Compound  Method  Remark  log10 of the rate constant of the forward reaction in s⁻¹ at 200 °C  log10 of the rate constant of the forward reaction in s⁻¹ at 300 °C  log10 of the rate constant of the forward reaction in s⁻¹ at 400 °C  log10 of the reverse rate coefficient in s⁻¹ per surface site at 300 °C, for unit coverages of the reacting species
CH<sub>3</sub>CH<sub>2</sub>CH<sub>2</sub>CH<sub>2</sub>(ads) → CH<sub>3</sub>CH<sub>2</sub>CH<sub>2</sub>CH(ads) + H(ads) on the Ir(211) surface  harmonic transition-state theory on optB88-vdW//rev-vdW-DF2  the same calculation in rev-vdW-DF2 missed its lab check on barriers  13.0  13.1  13.1  7.5